N segregated at the Σ7 (321)[-111] symmetric tilt grain boundary in fcc Cu, one impurity atom per 0.96 nm² | r2SCAN (remark: this method missed its lab check) | segregation energy from interstitial solution in bulk copper to the energetically most favourable site (negative if bound) -0.58 eV